{"formula": "Ti2Nb2C3", "sg": "C2/m", "xc": "r2SCAN", "near-Fermi-level density of states (DOS, window half-width ≈ 0.2 eV) [states/eV per atom]": 0.355}
{"formula": "Mn2PdAu3", "sg": "Cmmm", "xc": "MGGAC", "near-Fermi-level density of states (DOS, window half-width ≈ 0.4 eV) [states/eV per atom]": 0.378, "highest spin magnetic moment among all atomic sites [μB]": 4.224}
{"formula": "ordered In0.6Ga0.4P0.4As0.6", "sg": "R3m", "xc": "r2SCAN", "remark": "doubtful: the gap is so narrow that the bands may be inverted", "electron effective mass m* [m₀]": 0.04}
{"formula": "NiW3Ta2", "sg": "C2", "case": "P = 8 GPa", "xc": "EAM (force field)", "remark": "doubtful: it relaxed to a cell whose proportions differ from the given one's by over 8%", "cell volume per atom [A^3/atom]": 15.3}